First-principles data

CdZnSi2As4 [I-4] | DFT (PBEsol) (remark: doubtful) | static k value 15
BaSr3O3 [R3m] | N12 (remark: doubtful) | static k value 22
ZnAlAsSe [R3m] | DFT (PBEsol) | static k value 11
BeZnTeS [Cm] | DFT (PBEsol) | static k value 10
Cu4MoW3O14 [P1] | DFT (PBEsol) (remark: doubtful) | static k value 18
Al3N2As [Cmc2_1] | DFT (PBEsol) | static k value 15
BeNaAgSiSe4 [I-4] | DFT (PBEsol) | static k value 10
LiScAuAl [F-43m] | DFT (PBEsol) | static k value 25
NaLuPo2 [R-3m] | DFT (PBEsol) | static k value 18
BeCd3Te3Se [R3m] | DFT (PBEsol) (remark: doubtful) | static k value 11
BaGa4O7 [P63/m] | DFT (PBEsol) | static k value 12
Ag2GaBO4 [I-4] | DFT (PBEsol) (remark: doubtful) | static k value 12